F4ITl [I4/mcm]
functional: DFT-HSE06
theoretical minimum direct band gap: 4.55 eV
density: 5.08 g cm⁻³
decomposition energy (negative if stable): 17 meV atom⁻¹

Cs2Cu2Te4Ti [C222]
functional: DFT-HSE06
theoretical minimum direct band gap: 2.01 eV

HKO [P21/c]
functional: DFT-HSE06
theoretical minimum direct band gap: 5.48 eV
density: 2.19 g cm⁻³
decomposition energy (negative if stable): -183 meV atom⁻¹
lab value: HKO (α, P21/m): density 2.12 g/cm³ (298 K)

LiHF2 [Pnnm]
functional: DFT-HSE06
theoretical minimum direct band gap: 11.06 eV